tetragonal In₂Ru [P4/mmm], neutral point defect Ru_In, 24-atom supercell, In-rich conditions | r2SCAN+D3(BJ) | formation enthalpy 2.71 eV
SrRuSi3 [I4mm], neutral Si vacancy (4-fold site), 25-atom cell, from the pure elements | HSE (remark: doubtful: it includes the strain energy of another functional's geometry) | formation enthalpy 2.16 eV